## reaction RhCp(CO)2* → Rh(CO)2* + (Cp)* on Rh(211) precovered with 1.7 (Cp) per nm², simulation cell of 1.78 nm² in the surface plane
harmonic transition-state theory on r2SCAN+rVV10//rev-vdW-DF2 results
remark: the same calculation in rev-vdW-DF2 missed its lab check on clean surfaces' barriers; the layer rearranges into a higher form than its reference, and a lower one may exist; the search may have missed a lower arrangement of the layer; the slab's lower magnetic state isn't used; may be too fast, as any rise to the separated fragments isn't counted
log10 of the reactive sticking coefficient at 300 °C, neglecting site blocking by the layer: 0.0

## isolated slab with 8 metal-atom layers built from bulk P21/c Hf$_{0.5}$Zr$_{0.5}$O$_2$ in the (110) orientation, Hf and Zr ordered on alternate planes, 1 peroxide-forming O added to each side of the 38 Å² slab cell
HSE06 on r2SCAN+rVV10 geometries results
remark: not checked against measurements; the k-mesh can miss a band edge
electron affinity (E$_{vac}$ − bulk E$_C$), higher-E$_{vac}$ face: 1.90 eV
χ (bulk CBM, lower-E$_{vac}$ side): 1.82 eV

## alpha-aluminium oxide (R$\bar{3}$c, No. 167), Ca–Zr defect pair (CaAl–ZrAl), charge +1, spin 1/2, about C1 symmetry, nucleus: Ca with 6 O at 2.06 to 2.40 Å, part of the defect, 4.08 Å from the atom with the most spin
DFT-HSE06 results
remark: the isotropic part lacks core polarization
⁴³Ca Fermi contact coupling: -12.4 MHz
anisotropic ⁴³Ca hyperfine constant b (A∥ = a + 2b): -3.56 MHz

## H-terminated Si(100)-(2×1) (one H per dimer atom), etch step (*Si)2(*SiH)Si• + F2(g) → (*Si)2(*SiH)SiF + F(g) (the dangling bond taking F from F2), periodic slab with a lateral area of 1.18 nm²
r2SCAN+rVV10 results
remark: other bonds change too
change in zero-point energy from isolated reactants to isolated products: 0.01 eV

## ZnO:B (P6_3mc, N_B = 5.9×10²⁰ cm⁻³, substitutional on 1.39% of the Zn sublattice), periodic dopants in the neutral charge state, lattice vectors of the r2SCAN-relaxed undoped host, spin-orbit effects omitted
DFT-r2SCAN results
remark: the same calculation in HSE06 missed its lab check
optical bandgap increase with E$_F$ raised rigidly in the undoped host bands to give the same electron count: 0.956 eV
rigid-band electron optical effective mass of the undoped host at equal carrier density: 0.395 m₀
unscreened plasma energy E$_p$ for an equal density of conduction electrons in the frozen band structure of the undoped crystal: 1.43 eV

## HfO$_2$ (hafnium dioxide) (Pca2$_1$, No. 29), F–Y defect pair (FO–YHf), energetically preferred configuration in each charge state
DFT-HSE06 results
remark: the supercell may bias an open shell's anisotropy; not checked against measurements
slope of defect formation energy vs. (001) biaxial tensile strain, charge state +1, Fermi level at VBM: -115 meV/%
dE^f/dε under [100] uniaxial tension, charge state +1, E$_F$ = E$_V$: -22 meV/%

## AuAl$_2$ (gold dialuminide) (Fm$\bar{3}$m, No. 225), Bi diffusing by the vacancy mechanism, on the Al sublattice, in a pair with one Al vacancy
RPBE on r2SCAN geometries results
remark: the same calculation in r2SCAN missed its lab check; an upper bound
activation energy of diffusion at a fixed vacancy concentration: 0.25 eV

## a free-standing (100) film of 6 cation layers cut from polar orthorhombic (Pca21) ZrO2, polar axis c, 1×2 cell, bare, doped with 1 Sn for Zr per 51 Å² cell, dopants in the outermost cation layer
r2SCAN on r2SCAN+rVV10 geometries results
remark: not checked against measurements; the doped film is only metastable
solution energy (taking up rutile SnO2 and giving off monoclinic ZrO2): -0.014 eV per Sn
doping-induced change in the vacuum level difference (dopant-side surface minus opposite surface): -0.10 eV

## rearranged amorphous SiO$_2$ with F, one impact of a neutral 25 eV Xe atom, 0° incidence (along the normal), aimed 0.1 Å from the top Si atom, passing an F 0.8 Å above the top at 0.89 Å and an Si 0.4 Å below the top at 0.10 Å, slab temperature 0 K, depths from the uppermost host atom, positive into the slab
r2SCAN molecular dynamics results
remark: the total energy wasn't well conserved; one trajectory, not a mean; a learned potential made the glass
instantaneous projectile kinetic energy (t = 101.4 fs): 0.75 eV
instantaneous projectile kinetic energy (t = 184 fs): 0.04 eV
instantaneous projectile kinetic energy (t = 267.2 fs): 0.19 eV
instantaneous projectile kinetic energy (t = 392.2 fs): 0.58 eV
instantaneous projectile kinetic energy (t = 472.9 fs): 0.57 eV

## gas-phase ligand-exchange reaction NiCl$_2$ + AlI$_3$ → NiClI + AlClI$_2$
ωB97X-D3(BJ) results
internuclear separation of the reacting Ni–Cl bond in the first reactant: 2.07 angstrom
Mayer bond order of the reacting Ni-Cl bond in the first reactant: 1.15
Hirshfeld charge q_Ni in reactant 1: 0.41 e
bond distance d(Al–I) (reactant 2, reacting bond): 2.43 angstrom
Mayer bond order in reactant 2 of the Al–I bond involved in the reaction: 1.29
Hirshfeld charge on Al in the second reactant: 0.35 e

## dissociation of adsorbed CH$_3$CH(CH$_3$)OH into adsorbed CH$_3$CH(CH$_2$)OH and H on Pt(111)
rev-vdW-DF2 results
remark: this method missed its lab check
E$_{TS}$ − E$_{IS}$, with the adsorbed reactant as initial state: 0.80 eV
transition-state level on the energy profile, with the gas-phase reactant as zero: 0.06 eV

## HfSiO$_4$ (hafnium(IV) silicate) (I4$_1$/amd, No. 141), Ti–H defect pair (Ti$_{Hf}$–H$_{i}$), charge +1, atom: Si with 4 O at 1.60 to 1.71 Å, 2.2 Å from the defect
PBEsol ΔSCF on r2SCAN geometries results
remark: such values missed their lab check; the frozen core may make Si's shifts 10 to 20% too large
ΔBE(Si 2p) vs. defect-free bulk: 0.78 eV

## dissociation of adsorbed Ir(hfac)(CO)$_2$ into adsorbed Ir(CF$_3$C(O)CC(CF$_3$)O)(CO)$_2$ and adsorbed H on Ir(111) carrying 4.3 preadsorbed C$_2$H$_5$ per nm², 1.61 nm² cell, hfac: hexafluoroacetylacetonate
harmonic transition-state theory on optB88-vdW//rev-vdW-DF2 results
remark: the same calculation in rev-vdW-DF2 missed its lab check on clean surfaces' barriers; the barrier may be too high, as the path starts above the reactants' lowest state; any barrier to entering the layer is left out; may be too fast, as any rise to the separated fragments isn't counted
log10 of the reactive sticking coefficient at 300 °C, neglecting site blocking by the layer: -4.7

## HfO$_2$ (polar orthorhombic, No. 29) doped with Ba and Nb on 6.25% and 12.5% of the cation sites respectively, fully relaxed, one Hf$_{26}$Nb$_4$Ba$_2$O$_{64}$ SQS, lowest unconstrained polarization switching pathway found for 32 f.u.
r2SCAN+rVV10 results
remark: the saddle is unconfirmed
average volume per cation in the transition-state structure: 34.43 Å3
calculated bandgap (at the transition state): 3.29 eV

## Re (rhenium) (P6$_3$/mmc, No. 194), Zr diffusing by the vacancy mechanism, on the Re sublattice, in a pair with one Re vacancy
RPBE on r2SCAN geometries results
remark: not checked against measurements
migration barrier within the (001) plane: 1.70 eV
upper bound on the migration barrier for three-dimensional diffusion: 1.75 eV
highest transition-state energy among the impurity hops, referenced to the ground-state impurity–vacancy complex: 1.70 eV
E$_b$(solute–vacancy), with E$_b$ > 0 for attraction: 0.68 eV

## gas-phase reaction MoO2(acac)2 + cyclo[NHSiH2NHSiH2] → MoO2(cyclo[NSiH2NHSiH2])(acac) + Hacac, second reactant: a molecular model of a silazane ring of two Si; surface modeled: silicon nitride; Hacac: acetylacetone (enol), acac: acetylacetonate
transition-state theory with Eckart tunneling on ωB97M-V//ωB97X-D3(BJ) (ωB97X-V for some structures) results
remark: not checked against measurements; a structure keeps a stray imaginary mode
log10 per-collision reaction probability (HPL, 100 °C): -7.6
log10 per-collision reaction probability (HPL, 200 °C): -7.3
log10 per-collision reaction probability (HPL, 300 °C): -7.1
log10 per-collision reaction probability (HPL, 400 °C): -7.0

## AlN(0001), with three F for every four top Al atoms, surface Al atom (bonded to F and 3 N; 1.7 Å below the adsorbate-free surface's top heavy atom) beside intact adsorbed HNMe2, coverage 1.00 per nm²
PBEsol ΔSCF on r2SCAN+rVV10 geometries results
remark: its lab check passed, but had no case like this; the slab has an unscreened polarization field; the slab's own field lowers the top's lines by roughly 0.55 eV against the substrate's; its calibration, in a metal, may not carry over; a bond of the surface opens
binding energy E$_b$ of the aluminum 2p3/2 level with respect to the vacuum level of the surface without adsorbates (calibrated to one measured line): 79.60 eV

## amorphous oxide of Ga and Zn in the atomic ratio 1:5, O atom (bonded to 4 Zn; 3.61 Å from the defect) at an O vacancy holding one H (charge -1; as H on metal; the missing O was bonded to 2 Ga and 1 Zn; nearest metals Ga at 1.4 Å, Ga at 1.6 Å, Zn at 1.7 Å, Zn at 3.2 Å and Zn at 3.3 Å)
LAK on r2SCAN geometries results
remark: such values missed their lab check; a learned potential made the glass; it may ionize in a larger cell; metals trap two of the electrons, and in HSE06 such forms are almost never as stable as charge +1
C_Q (e²qQ/h) of ¹⁷O: 4.24 MHz

## zinc-blende GaP (F-43m), Ge on P's site, charge 0, spin 1/2, about C1 symmetry, nucleus: P with 4 Ga at 2.36 to 2.38 Å, 3.89 Å from the atom with the most spin
r2SCAN on HSE06 geometries results
remark: sensitive to the k-mesh
Voronoi atomic spin population ρ: 0.051 electrons

## BN (F-43m), Ce on B's site
DFT-r2SCAN results
Bader charge on Ce for defect charge state q = +1: 1.99 e
Bader charge on Ce for defect charge state q = 0: 1.72 e

## second saddle point along the reaction path for Cd–S bond rupture by HBr in water-solvated Cd(OH)(H$_2$O)$_2$-SH (cluster model for CdS), 3 further explicit waters, etchant at 1 mol/L, its parts already together, a path on which the metal first binds the new group; at this point: Cd-S breaks
ωB97M-V/SMD//B3LYP-D4 results
Wiberg bond order between the central Cd and the leaving S: 0.06
IAO charge on the central Cd atom: 1.50 e
IAO atomic charge on the departing S atom: -0.80 e

## hexagonal lanthanum(III) oxide, Sc atom occupying a La lattice site (ScLa), total spin moment of 1 μB in the +1 charge state and 0 μB in the 0 charge state
DFT-HSE06 results
remark: the host also self-traps holes; from an extrapolated curve; such barriers missed their lab check, and real ones can be far lower
hole capture barrier E$_b$ (classical, CCD, initial charge state q = 0): 0.04 eV
Marcus hole-capture barrier, q = 0: 0.05 eV

## clean Ta(110), lateral cell area of 0.92 nm²
RPBE//r2SCAN+rVV10 results
work function Φ: 4.63 eV

## ZrSiO$_4$ (zirconium(IV) silicate) (I4$_1$/amd, No. 141), interstitial Pd (Pd$_{i}$)
DFT-HSE06 results
remark: a further charge may be stable; a lower state may be missing; this method missed its lab check
upper limit of the stable charge-state range: 4 e